Computed values

r2SCAN run on monoclinic intermetallic CaAg₁₁Zn [C2/m] finished: imaginary part of the dielectric constant due to interband transitions at 3 eV = 1.8, imaginary part of the dielectric constant due to interband transitions at 5 eV = 4.2
r2SCAN run on trigonal intermetallic Y₃ZrAl₈ [P3m1] finished: imaginary part of the dielectric constant due to interband transitions at 0.5 eV = 72, imaginary part of the dielectric constant due to interband transitions at 0.75 eV = 41, imaginary part of the dielectric constant due to interband transitions at 1 eV = 36, imaginary part of the dielectric constant due to interband transitions at 1.25 eV = 27, imaginary part of the dielectric constant due to interband transitions at 1.5 eV = 24, imaginary part of the dielectric constant due to interband transitions at 2 eV = 27